DFT results

r²SCAN predicts that La3AgGeS7 (P63) has a hole mass (harmonic mean over directions) of 1.119 m_e.
PBE+D3(BJ) gives an atomically thin sheet of SnPtS₂Se₂ (Pm, monoclinic) (thickness of 3 layers) a hole mass (harmonic mean over directions) of 0.545 m_e.
r²SCAN gives HfZrGe₂O₈ (I-4, tetragonal) (remark: doubtful) a hole mass (harmonic mean over directions) of 1.481 m_e.
mBJ predicts that Mg₃ZnSi₂O₈ (P-3m1, trigonal) (remark: doubtful) has a hole mass (harmonic mean over directions) of 2.202 m_e.
PBEsol gives Na₂CuAgCo₄O₈ (P-1, triclinic) (remark: doubtful: it relaxed to a cell whose proportions differ from the given one's by over 8%) a hole mass (harmonic mean over directions) of 2.982 m_e and an energy of mixing from NaAgCo2O4 and NaCuCo2O4 in the C2/m structure of 9.322 meV/atom.
mBJ gives NaLaHfZrO₆ (I-4, tetragonal) a hole mass (harmonic mean over directions) of 1.572 m_e.
PBE+D3(BJ) predicts that an atomically thin sheet of ZrTiN₂Cl₂ (Pmm2, orthorhombic) (1-layer slab) has a hole mass (harmonic mean over directions) of 0.322 m_e.
LDA predicts that an atomically thin sheet of WMoS₂Se₂ (Pm, monoclinic) (thickness of 2 layers) has a hole mass (harmonic mean over directions) of 1.032 m_e.
PBEsol predicts that Zn4Cd4S4Se3Te (Pm) has a hole mass (harmonic mean over directions) of 0.240 m_e.
mBJ gives Mg2Zn3Cd3O8 (Pm) a hole mass (harmonic mean over directions) of 1.156 m_e.
rev-vdW-DF2 gives MoSeTe (P6₃mc, hexagonal) a hole mass (harmonic mean over directions) of 1.169 m_e.
LDA gives a sheet of MoSSe (P63mc) (2 layers) a hole mass (harmonic mean over directions) of 1.044 m_e.
mBJ gives Cd₂TiSnO₆ (R3, rhombohedral) a hole mass (harmonic mean over directions) of 1.574 m_e.
TPSS gives KRb₃H₄ (Pm-3m, cubic) a hole mass (harmonic mean over directions) of 0.932 m_e.
PBE gives V3NbO10 (Amm2) (remark: doubtful) a hole mass (harmonic mean over directions) of 2.013 m_e.
rev-vdW-DF2 predicts that Be₂BrCl₃ (Cm, monoclinic) has a hole mass (harmonic mean over directions) of 3.323 m_e and an energy of mixing from BeCl2 and BeBr2 in the Ibam structure of 2.789 meV/atom.
r²SCAN gives HfSnW₂O₁₀ (Pm, monoclinic) a hole mass (harmonic mean over directions) of 2.109 m_e and an energy of mixing from SnWO5 and HfWO5 in the Pm structure of 12.77 meV/atom.
PBEsol gives Mg₃ZnSi₄O₁₂ (C2, monoclinic) (remark: doubtful) a hole mass (harmonic mean over directions) of 4.016 m_e.
PW91 gives Ba₃SrSn₄O₁₂ (P-42m, tetragonal) (remark: doubtful) a hole mass (harmonic mean over directions) of 1.342 m_e.
r²SCAN predicts that HfSnS3O (Cm) has a hole mass (harmonic mean over directions) of 1.015 m_e.
PBEsol predicts that GeSn₄SiN₈ (Pm, monoclinic) (remark: doubtful) has a hole mass (harmonic mean over directions) of 6.307 m_e.
rev-vdW-DF2 gives Sn₂Ge₂SSe₃ (Pm, monoclinic) a hole mass (harmonic mean over directions) of 0.263 m_e.
PBE gives Ba2MoWO8 (I-4) (remark: doubtful) a hole mass (harmonic mean over directions) of 3.596 m_e.
SCAN gives Cs₃HF₂ (Immm, orthorhombic) a hole mass (harmonic mean over directions) of 1.830 m_e.